First-principles data

| Formula | Space group | System | Functional | Remark | Result |
|---|---|---|---|---|---|
| orthorhombic HfZrTi₂Si₈ | Pmm2, no. 25 | - | HSE06 | - | N(E) within ~0.4 eV of E_F 0.214 states/eV per atom |
| monoclinic titanium trisulfide (TiS₃) | P2₁/m, no. 11 | Co incorporated on the Ti sublattice (Co(Ti)), dopant: Co, 25% | BEEF-vdW | - | net spin magnetization integrated over the cell 1 μB; largest atomic spin magnetic moment 0.593 μB |
| trigonal CaPdSn | P31m, no. 157 | Cu incorporated on the Pd sublattice (Cu(Pd)) (next to 6 Ca and 3 Sn), 1 out of 9 | r²SCAN | - | lattice parameter a 7.403 angstrom; lattice parameter c 4.227 angstrom; average distance from the dopant site to its 9 nearest neighbors 2.994 angstrom; atomic volume change ΔΩ/Ω_0 -0.183 % |
| orthorhombic Hg₃Se₂Te | Pmm2, no. 25 | Sb incorporated on the Te sublattice (Sb(Te)), 1 out of 4 | r²SCAN | - | lattice parameter a 4.375 angstrom; cell length b 13.41 angstrom; lattice parameter c 6.409 angstrom; average distance from the dopant site to its 4 nearest neighbors 2.727 angstrom; atomic volume change ΔΩ/Ω_0 -0.454 % |
| monoclinic Zr₂Co₁₂GaSi₆ | Pm, no. 6 | long dopant–dopant distance | HSE06 | - | calculated highest occupied to lowest unoccupied eigenvalue gap 0.000 eV |
| monoclinic CsCo₃O₆ (100) | C2/m, no. 12 | t_film = 9.4 Å | HSE06 | - | calculated E_g 1.90 eV |
| orthorhombic Ge₇C | Imm2, no. 44 | - | HSE06 | - | calculated highest occupied to lowest unoccupied eigenvalue gap 0.102 eV |
| Ta2NbW3Mo6 | Immm | (001) surface, 13.4 Å film | r²SCAN | doubtful | N(E) within ~0.2 eV of E_F 0.566 states/eV per atom |
| cubic Mg₆NiO₈ | Fm-3m, no. 225 | - | HSE06 | - | calculated largest energy gap near the Fermi level 3.197 eV; calculated highest occupied to lowest unoccupied eigenvalue gap 3.197 eV |
| monoclinic Ba₂InTe₄ | P2₁/m, no. 11 | neutral In on the Te site (In(Te)) (site 2 of 3), cell size N_atoms = 28 | GGA-PBEsol | doubtful | N(E) within ~0.4 eV of E_F 0.197 states/eV per atom |
| monoclinic Cd₃Hg₂Te₅ | Cm, no. 8 | - | r2SCAN0+SOC | - | calculated largest energy gap near the Fermi level 1.343 eV; calculated highest occupied to lowest unoccupied eigenvalue gap 1.343 eV |
| orthorhombic FrPbBi | Imm2, no. 44 | - | HSE06 | - | lattice parameter a 7.277 angstrom; cell length b 7.482 angstrom; lattice parameter c 10.43 angstrom; mass density 7.477 g/cc; mean nearest-neighbour (NN) spacing 3.466 angstrom; smallest interatomic separation 3.020 angstrom |
| rhombohedral LaZrN₂ | R-3m, no. 166 | neutral vacancy on the N sublattice (V(N)), cell size N_atoms = 28 | GGA-PBEsol | - | N(E) within ~0.4 eV of E_F 0.333 states/eV per atom |
| Cs2AgFeCl6 | Fm-3m | (110) surface, 10.7 Å film | HSE06 | not the ground state | electron affinity (EA) 4.86 eV |
| monoclinic aluminum niobate (AlNbO₄) | P2/c, no. 13 | (001) slab, t_film = 9.7 Å | GGA-PBEsol | - | electron affinity (EA) 4.11 eV |
| cubic potassium hexachloromanganate(II) (K₄MnCl₆) | Im-3m, no. 229 | neutral vacancy on the Cl sublattice (V(Cl)), cell size N_atoms = 44 | mTASK | - | net spin magnetization integrated over the cell 21 μB; largest atomic spin magnetic moment 4.784 μB |
| tetragonal Y₂SiS | I4₁/amd, no. 141 | - | PET-OMAD-S (machine-learned potential) | - | Hill-averaged shear modulus G_H 49.82 GPa; polycrystalline Young's modulus (Hill) 122.8 GPa; C11 194.4 GPa; C12 18.66 GPa; C13 18.22 GPa; C33 190.6 GPa |
| triclinic Ge₆SiC | P1, no. 1 | neutral vacancy on the Ge sublattice (V(Ge)) (site 6 of 6), cell size N_atoms = 32 | GGA-PBEsol | - | average outward breathing displacement of the defect's nearest neighbours -0.515 angstrom; maximum host-atom displacement Δr_max 0.846 angstrom |
| hexagonal molybdenum digermanide (MoGe₂) | P6₂22, no. 180 | (11-20) slab, t_film = 8.8 Å | AM05 | doubtful: it includes the strain energy of another functional's geometry | surface formation energy 1.59 J m-2 |
| tetragonal cesium strontium fluoride (CsSrF₃) | P4/mbm, no. 127 | neutral Cs on the Sr site (Cs(Sr)), cell size N_atoms = 40 | r²SCAN | - | calculated largest energy gap near the Fermi level 6.526 eV; calculated highest occupied to lowest unoccupied eigenvalue gap 0.150 eV |
| L12 TiIr₃ | - | Mo incorporated on the Ti sublattice (Mo(Ti)), 1 out of 8 | TM | doubtful: it includes the strain energy of another functional's geometry | energy of substitution 1.17 eV |
| trigonal MgLaSn | P31m, no. 157 | neutral vacancy on the La sublattice (V(La)), cell size N_atoms = 27 | HSE06 | - | N(E) within ~0.4 eV of E_F 0.573 states/eV per atom |
| orthorhombic Cs₂HfBr₂Cl₃I | Fmm2, no. 42 | - | vdW-DF-cx | - | harmonic mean of the directional hole effective masses 0.764 m_e; enthalpy of mixing ΔH_mix from the I4mm end members Cs₂HfBr₅I and Cs₂HfCl₅I 3.195 meV per atom |
| monoclinic PtPdIn | C2/m, no. 12 | neutral Pt on the Pd site (Pt(Pd)), cell size N_atoms = 36 | mBEEF | - | N(E) within ~0.4 eV of E_F 0.364 states/eV per atom |